DFT results

[r2SCAN with HSE06 band edges] Ba₃P₂O₈ (R3̄m), lithium in an interstitial position (Liᵢ), under the most favorable growth conditions for the defect (remark: further charges may be stable): formation energy E_f of the defect with charge +1 for a Fermi level at the top of the valence band = -3.07 eV, formation energy E_f of the defect with charge 0 for a Fermi level at the top of the valence band = 3.17 eV
[r²SCAN] Os₂YK₃O₉ (P3̄m1): V_zz(Os) = -1.32 ×10²¹ V/m², η of the EFG at Os = 0.00, Os quadrupolar coupling magnitude = 27.6 MHz, maximum osmium nuclear quadrupole resonance (NQR) frequency = 13.8 MHz